DFT results

We ran r2SCAN meta-GGA on V2AlC MAX phase(10-10) surface in No. 194 (12.5 Å film) and found that its workfunction is 3.9 eV. When Pd3 Ti2(001) surface in No. 63 (6.8 Å film) is calculated with GGA-PBE, the workfunction is 4.0 eV.